Calculated properties

PBE0-D3(BJ)//ωB97X-D3(BJ) predicts that the association complex formed by ReF₆ and Zn(C₂H₅)₂ in the gas phase before they exchange ligands to yield Re(C₂H₅)F₅ and Zn(C₂H₅)F (S = 1/2) (remark: not checked against measurements; strong spin-orbit coupling is left out) has an enthalpy minus the summed enthalpies of the isolated reactants, all at 298 K of -12.4 kJ/mol.

RPBE//r2SCAN+rVV10 gives the reaction MgCp2 → Mg(C5H5)* + C5H5* (dissociative adsorption) on pristine TiN(100) surface (surface supercell of 1.16 nm²) (remark: r2SCAN+rVV10 missed its lab check on barriers; a higher saddle may lie on the way; a lower path may exist; a structure isn't fully relaxed; the saddle covers only a later part of the step; the saddle covers only part of the step; the saddle may be that of another motion) a reverse barrier of 0.29 eV.

transition-state theory on HSE06-D3(BJ)//r2SCAN+rVV10 predicts that the reaction Te (adatom) + P (top layer) → Te (top layer) + P (adatom) (an adatom's exchange into the top layer) on clean (110) surface of GaP (surface supercell of 1.25 nm²) (remark: not checked against measurements) has a log10(k/s⁻¹) at 400 °C of 4.8, a log10(k/s⁻¹) at 550 °C of 6.3 and a log10(k/s⁻¹) at 700 °C of 7.3.

r2SCAN+rVV10 + spin-orbit coupling predicts that Mo-site Pd in free-standing 2H-MoTe₂ single layer (remark: such values missed their lab check) has a double acceptor level (-/2-) below Ec of -0.33 eV.

RPBE on r2SCAN geometries gives Na at a substitutional site (Na_{W}) in tungsten (W) [Pm3̄n] (energetically preferred site among the inequivalent ones) (remark: not checked against measurements) a dissolution energy of Na, referenced to bulk Na of 4.32 eV.

GGA-PBEsol gives Au diffusion along the Σ11 (113)[1-10] symmetric tilt grain boundary in fcc Rh (remark: the same calculation in r2SCAN missed its lab check) a Q ∥ [11̄0] (incl. any defect formation) of 2.71 eV, a Q ∥ [332̄] (incl. any defect formation) of 3.63 eV, a change in diffusion activation energy from bulk to boundary (direction of lowest activation energy) of -1.10 eV and a segregation-corrected activation energy difference, Qgb + E_seg − Q_bulk (easiest direction) of -1.42 eV.

BEEF-vdW on rescaled rev-vdW-DF2 geometries gives S in place of one Mo atom 0.7 Å below the Mo(111) surface (S relaxes off the site) (remark: the same calculation in rev-vdW-DF2 missed its lab check on pure metals) an energy to replace one molybdenum atom with sulfur, using gaseous H₂S minus H₂ as the source and solid molybdenum as the sink of -1.30 eV and an E_seg (vs. equivalent site 5.2 Å deep, negative when this site is preferred) of -2.94 eV.

r2SCAN+rVV10//rev-vdW-DF2 predicts that the reaction Si3H8* → SiH3SiHSiH3* + H* on Si-terminated C54-TiSi2(111) precovered with 10.3 CH3 per nm² (1.36 nm² cell) (remark: the same calculation in rev-vdW-DF2 missed its lab check on clean surfaces' barriers; the layer has a lower arrangement that the search missed; the surface itself rearranges; the layer rearranges into a lower form than its reference; may include a further rebuilding of the surface; the barrier may be too low, as DFT didn't follow the whole path) has a transition-state energy relative to the gas-phase reactant of 1.25 eV.

HSE06 predicts that an O vacancy next to 2 substitutional Al on 2 Hf sites near the amorphous SiO₂/monoclinic HfO₂(001) interface (within monoclinic HfO₂, 0.2 Å away from interface no. 1) (remark: one site in one model; the defect moves or rebonds away from this site; a nearby site is lower; a lower state of another sort isn't counted; a hybrid's energy for a metal is a doubtful reference; not checked against measurements) has a passivation reaction energy (negative if exothermic) exchanging atoms with fcc Al and hcp Hf (Fermi level at mid-gap of monoclinic HfO2) of 6.15 eV.

HISS predicts that the vacancy-N pair (V_{O}–N_{O}) in monoclinic hafnium oxide (first O site 4-coordinate by Hf, mean 2.20 Å, second O site 3-coordinate by Hf, mean 2.08 Å, spin-only moments 1 μB (charge +2) and 0 μB (charge +1), charge +2 in a higher-lying local minimum) (remark: one charge is never the lowest (negative U); such values missed their lab check) has an Eem for electron capture at q = +2 (vertical, if radiative) of 3.77 eV and an E_opt (vertical), electron photoionization to the conduction band from charge +1 of 6.47 eV.

PBE0-D3(BJ)//ωB97X-D3(BJ) predicts that loss of neutral WCl₅ on electron ionization of gaseous WCl₅(NiPr₂) to leave a rearranged NiPr₂⁺ cation and 2 free electrons (remark: not checked against measurements) has a thermochemical threshold at 0 K of 6.48 eV.

optB88-vdW//rev-vdW-DF2 gives H₂O adsorbed on Ir(111) precovered with 1.9 hfac per nm² (1.61 nm² cell, hfac: hexafluoroacetylacetonate) (remark: the same calculation in rev-vdW-DF2 missed its lab check on clean surfaces; the layer rearranges into a higher form than its reference, and a lower one may exist; the clean surface's cell may differ in width) a shift in adsorption energy vs. the clean surface (positive if weaker) of -0.34 eV.

HSE06 on r2SCAN geometries predicts that an O atom (bonded to 4 Zn at 1.87 to 2.07 Å) in amorphous Ga-Zn oxide (Ga:Zn = 1:5) (defect-free, quenched sample 4) (remark: such values missed their lab check; a learned potential made the glass) has a nuclear quadrupole coupling constant C_Q of ¹⁷O of -2.32 MHz.

PBEsol on HSE06 geometries gives a Na atom occupying an Al lattice site (Na_{Al}) in α-alumina (charge +1, spin 3/2, about C3 symmetry, nucleus: Al with 6 O at 1.85 to 1.97 Å, 2.92 Å from the atom with the most spin, mean of 3 alike) (remark: the ground state is unsure; the isotropic part lacks core polarization) a ²⁷Al isotropic hyperfine coupling constant of -2.35 MHz and a ²⁷Al anisotropic hyperfine constant b (A∥ = a + 2b) of 0.22 MHz.

GGA-PBEsol gives polar orthorhombic (Pca21) Hf0.5Zr0.5O2 with Sc on 12.5% of the cation sites and compensating vacancies on 3.12% of the O sites ((001) film at 0% biaxial strain, one quasi-random Hf14Zr14Sc4O62 cell, uniform polarization reversal with the polar and spacer layers swapping roles) (remark: the same calculation in r2SCAN+rVV10 missed its lab check; real films switch at far lower fields) an Ec,int from the path's maximum slope, forward direction of 5.9 MV/cm and an intrinsic coercive field from max. dE/dP along the path, backward switching of 3.7 MV/cm.

RPBE on rescaled r2SCAN geometries gives a free-standing 2.45 nm thick (0001) film of Ta2N [P-3m1] (15 atomic layers, both faces Ta-terminated and cut 1.26 Å above the next N layer) (remark: this method missed its lab check on elements' work functions) a workfunction ϕ of 4.76 eV.